First-principles data

amorphous indium gallium oxide with an atomic In:Ga ratio of 1:5, Ga atom (neighbours O at 1.82, 1.84, 2.05 and 2.07 Å; H at 1.68 Å; nearest metal Ga at 2.97 Å; 1.68 Å from the defect) at an O vacancy holding one H (charge -1; as H on metal; the missing O was bonded to 3 Ga; nearest metals Ga at 1.8 Å, Ga at 1.9 Å, Ga at 2.2 Å, Ga at 3.3 Å and Ga at 3.9 Å) | LAK on r2SCAN geometries (remark: such values missed their lab check; a learned potential made the glass; metals trap two of the electrons, and in HSE06 such forms are almost never as stable as charge +1) | quadrupole coupling C_Q of ⁷¹Ga -17.0 MHz | field-gradient asymmetry η 0.63
bare Co(0001) substrate, ordered monolayer of the carboxylic acid C3H6O2 (R-COOH → RCOO* + ½ H2, R = ethyl), 5.44 molecules per nm², 2 per cell | rev-vdW-DF2 | mean number of bonds to the surface 2 per molecule | mean bond length from the molecule's O to the surface's Co 1.98 Å
wurtzite GaN with Lu on 8.33% of the cation sites, (0001) film at -3% biaxial strain, one quasi-random Ga44Lu4N48 cell | DFT-r2SCAN (remark: not checked against measurements) | longitudinal sound speed along c at open circuit 7.72 km/s
SiO2/GaN (polar faces), Ga atom (bonded to 3 N at 1.87 to 1.89 Å; 0.0 Å from the defect's centre; 1.1 Å into the GaN from the interface at the Ga face (0001) of GaN) at a Ga dangling bond (backed by three N) (charge +1; 1.1 Å into the GaN from the interface at the Ga face (0001) of GaN) in a stack | DFT-HSE06 (remark: one small model of the interface) | intrinsic-atomic-orbital (IAO) charge of Ga (ground state) 0.96 e
β-Si3N4(0001) with 6.0 × 10¹⁴ NH2/cm² and 6.0 × 10¹⁴ NH/cm², etch step (*N)SnF3 + HF(g) → *NH + SnF4(g) (HF breaking the last Sn-N back bond; once the site has reacted with 2 HF; Sn in place of the reacting Si atom; the site also has a dative bond to *NH; the site also has a dative bond to *NH2), 1.50 nm² cell | RPBE//r2SCAN+rVV10 (remark: not checked against measurements) | adsorption energy before reaction (negative if bound) -0.44 eV | reaction energy (from the separated reactants to the separated products) -0.25 eV | reaction energy (from the separated reactants to the separated products, at the best site found) -0.32 eV | reaction energy (from the separated reactants to the adsorbed products, before desorption) -1.34 eV | desorption energy of the gaseous product 1.08 eV
amorphous InGaZnO4 (cooled at 270 K/ps), Zn atom (bonded to 5 O at 1.98 to 2.34 Å), defect-free, quenched sample 5 | LAK on r2SCAN geometries (remark: such values missed their lab check; a learned potential made the glass) | quadrupole coupling C_Q of ⁶⁷Zn -23.3 MHz
anatase TiO2 co-doped with 1 Lu substituting for Ti and 1 interstitial H per 8 formula units, lowest arrangement found, stress-free, space group Cm, the ideal anatase cell's axes a ≤ b | DFT-PBEsol (remark: the same calculation in r2SCAN+rVV10 missed its lab check; the cell is polar, so this may be a frozen ferroelectric's response) | soft-mode frequency along a 124 cm-1 | soft-mode frequency along b 51 cm-1 | soft-mode frequency along c 264 cm-1 | soft-mode share of the ionic permittivity along a 0.14 | soft-mode share of the ionic permittivity along b 0.31 | soft-mode share of the ionic permittivity along c 0.12
GaN (P63mc), threading screw (c-type) dislocation, Burgers vector [0001], line along [0001], lowest core structure found, dipole array with cores 18 Å apart | dielectric-dependent r2SCAN hybrid on r2SCAN geometries (remark: not checked against measurements) | line energy (core and elastic parts) 3.770 eV/Å